First-principles data

ωB97M-V/SMD//B3LYP-D4 predicts that the first transition state in the aqueous oxidation of the Si-Si bond of SiF3-Si(SiH3)(GeH3)2 (a cluster model of SiGe) by peracetic acid (3 further explicit waters, etchant at 1 mol/L, multistep oxidation; at this point: Si-O forms and H transfer) has a bond order (Wiberg) of the Si–Si linkage to the departing fragment of 0.90, an IAO atomic charge at the Si centre of 1.67 e, an IAO charge on the leaving Si of -0.18 e and a Si-O Wiberg bond order (forming bond) of 0.28. ωB97M-V/SMD//B3LYP-D4 predicts that the intermediate in the aqueous oxidation of the Si-Si bond of Si(OH)3-Si(OH)3 (a cluster model of silicon) by HO2⁻ (3 further explicit waters, etchant at 1 mol/L, multistep oxidation; at this point: with the bond whole) has a bond order (Wiberg) of the Si–Si linkage to the departing fragment of 0.77, an IAO atomic charge at the Si centre of 1.43 e and an IAO charge on the leaving Si of 1.41 e. ωB97M-V/SMD//B3LYP-D4 predicts that the intermediate in the aqueous oxidation of the Si-Si bond of SiF-Si at a corner of a ten-atom cage cut from silicon and capped with H, as on a (111) face (a cluster model of silicon) by ClO⁻ (3 further explicit waters, etchant at 1 mol/L, multistep oxidation; at this point: adduct) has a bond order (Wiberg) of the Si–Si linkage to the departing fragment of 0.86, an IAO atomic charge at the Si centre of 0.79 e, an IAO charge on the leaving Si of 0.16 e and a bond order (Wiberg) of the new Si–O linkage of 0.43. ωB97M-V/SMD//B3LYP-D4 gives the intermediate in the aqueous oxidation of the Si-Si bond of SiF-Si at a corner of a ten-atom cage cut from silicon and capped with H, as on a (111) face (a cluster model of silicon) by peracetic acid with HF (3 further explicit waters, etchant at 1 mol/L, its parts already together, multistep oxidation; at this point: adduct) a bond order (Wiberg) of the Si–Si linkage to the departing fragment of 0.94, an IAO atomic charge at the Si centre of 0.71 e, an IAO charge on the leaving Si of 0.19 e and a bond order (Wiberg) of the new Si–O linkage of 0.33. ωB97M-V/SMD//B3LYP-D4 gives the first intermediate along the aqueous NH2O⁻-mediated breaking of the Si-Si bond in SiH(SiH3)F-SiH3 (model cluster for silicon) (3 further explicit waters, etchant at 1 mol/L, associative path; at this point: adduct) a bond order (Wiberg) of the Si–Si linkage to the departing fragment of 0.93, an IAO atomic charge at the Si centre of 0.77 e, an IAO charge on the leaving Si of 0.33 e and a bond order (Wiberg) of the new Si–O linkage of 0.47. ωB97M-V/SMD//B3LYP-D4 predicts that the first transition state in the aqueous cleavage of the Si-Si bond of SiH2-SiH2 in the ring SiH2(SiH2)5 (a cluster model of amorphous silicon) by F⁻ (3 further explicit waters, etchant at 1 mol/L, associative path; at this point: Si-F forms) has a bond order (Wiberg) of the Si–Si linkage to the departing fragment of 0.98, an IAO atomic charge at the Si centre of 0.42 e, an IAO charge on the leaving Si of 0.19 e and a Si-F Wiberg bond order (forming bond) of 0.18. ωB97M-V/SMD//B3LYP-D4 gives the second transition state in the aqueous oxidation of the Si-Si bond of SiH(OH)2-SiH3 (a cluster model of silicon) by H2O2 with HCl (3 further explicit waters, etchant at 1 mol/L, its parts already together, multistep oxidation; at this point: Si-O forms, Si-Si breaks, O-O breaks and H transfer) a bond order (Wiberg) of the Si–Si linkage to the departing fragment of 0.67, an IAO atomic charge at the Si centre of 1.35 e and an IAO charge on the leaving Si of 0.30 e. ωB97M-V/SMD//B3LYP-D4 predicts that the intermediate in the aqueous oxidation of the Si-Si bond of Si(OH)3-Si(SiH3)3 (a cluster model of silicon) by H2O2 (3 further explicit waters, etchant at 1 mol/L, multistep oxidation; at this point: adduct) has a bond order (Wiberg) of the Si–Si linkage to the departing fragment of 0.83, an IAO atomic charge at the Si centre of 1.54 e and an IAO charge on the leaving Si of -0.26 e. ωB97M-V/SMD//B3LYP-D4 predicts that the intermediate in the aqueous oxidation of the Si-Si bond of SiH(NH2)2-SiH3 (a cluster model of silicon-rich nitride) by HO2⁻ (3 further explicit waters, etchant at 1 mol/L, multistep oxidation; at this point: adduct) has a bond order (Wiberg) of the Si–Si linkage to the departing fragment of 0.87, an IAO atomic charge at the Si centre of 1.14 e, an IAO charge on the leaving Si of 0.26 e and a bond order (Wiberg) of the new Si–O linkage of 0.38. ωB97M-V/SMD//B3LYP-D4 gives the intermediate in the aqueous oxidation of the Si-Si bond of SiH3-SiH3 (a cluster model of silicon) by H2O2 (2 further explicit waters, etchant at 1 mol/L, multistep oxidation; at this point: with the bond whole) a bond order (Wiberg) of the Si–Si linkage to the departing fragment of 0.98, an IAO atomic charge at the Si centre of 0.34 e and an IAO charge on the leaving Si of 0.52 e. ωB97M-V/SMD//B3LYP-D4 predicts that the first transition state in the aqueous cleavage of the Si-Si bond of SiF3-SiH(SiH3)2 (a cluster model of silicon) by water (3 further explicit waters, in pure water, associative path; at this point: Si-O forms) has a bond order (Wiberg) of the Si–Si linkage to the departing fragment of 0.92, an IAO atomic charge at the Si centre of 1.67 e, an IAO charge on the leaving Si of -0.06 e and a Si-O Wiberg bond order (forming bond) of 0.22. ωB97M-V/SMD//B3LYP-D4 gives the first transition state in the aqueous oxidation of the Si-Si bond of SiH(SiH3)(OH)-SiH3 (a cluster model of silicon) by H2O2 with F⁻ (3 further explicit waters, etchant at 1 mol/L, its parts already together, multistep oxidation; at this point: Si-O forms and H transfer) a bond order (Wiberg) of the Si–Si linkage to the departing fragment of 0.97, an IAO atomic charge at the Si centre of 0.66 e, an IAO charge on the leaving Si of 0.36 e and a Si-O Wiberg bond order (forming bond) of 0.17. ωB97M-V/SMD//B3LYP-D4 gives the first intermediate in the aqueous oxidation of the Si-Si bond of SiHF2-SiH3 (a cluster model of silicon) by H2O2 with F⁻ (3 further explicit waters, etchant at 1 mol/L, its parts already together, multistep oxidation; at this point: adduct) a bond order (Wiberg) of the Si–Si linkage to the departing fragment of 0.92, an IAO atomic charge at the Si centre of 1.30 e, an IAO charge on the leaving Si of 0.31 e and a bond order (Wiberg) of the new Si–O linkage of 0.35.